Compound  Space group  Case  Method  Cell spin magnetic moment [μB]  Maximum local spin moment [μB]
InWO4F  C2/m  N substituting for O (site 1 of 3), 1 in 16  optB88-vdW  1  0.506